First-principles data

DD-RSH-CAM gives H at an interstitial site in orthorhombic BaB₂Se₄ (space group Cccm, #66) (remark: further charges may be stable) an E(+/-) - E_VBM of 1.61 eV and an E_CBM - E(+/-) of 1.42 eV.

DD-RSH-CAM gives Sn on Bi's site in YBiO3 (space group Pnma) an E(+/-) - E_VBM of 2.46 eV and an E_CBM - E(+/-) of 2.07 eV.

DD-RSH-CAM gives an O-site vacancy in cubic double perovskite Ba₂ScTaO₆ (remark: further charges may be stable) an E(2+/+) - E_VBM of 3.96 eV, an E_CBM - E(2+/+) of 1.88 eV, an E(+/0) - E_VBM of 4.90 eV and an E_CBM - E(+/0) of 0.94 eV.

DFT-HSE06 predicts that Sn on Hf's site next to Ta on Hf's site in monoclinic HfO2 (space group P21/c) (remark: some electrons of Sn_Hf–Ta_Hf(-2) may be the host's own; some electrons of Sn_Hf–Ta_Hf(-3) may be the host's own) has an E(2-/3-) - E_VBM of 5.56 eV and an E_CBM - E(2-/3-) of 0.13 eV.

DFT-HSE06 predicts that an Al-for-Zn substitution in cubic Cd₃ZnS₄ (space group P-43m, #215) has an E(+/0) - E_VBM of 2.30 eV and an E_CBM - E(+/0) of 0.03 eV.

DFT-HSE06 gives a Hf-for-La substitution in hexagonal La₂O₃ (space group P-3m1, #164) an E(2+/+) - E_VBM of 0.67 eV and an E_CBM - E(2+/+) of 4.61 eV.

PBE0 gives the complex formed by antisite O on the N sublattice and a N-site vacancy in sinoite (Si₂N₂O) an E(2+/0) - E_VBM of 2.36 eV, an E(0/-) - E_VBM of 5.66 eV and an E(-/2-) - E_VBM of 5.91 eV.

DFT-HSE06 predicts that a Ti-for-Nb substitution in monoclinic CuNbO₃ (space group P2₁/c, #14) has an E(+/0) - E_VBM of 0.15 eV, an E_CBM - E(+/0) of 1.67 eV, an E(0/-) - E_VBM of 0.87 eV and an E_CBM - E(0/-) of 0.94 eV.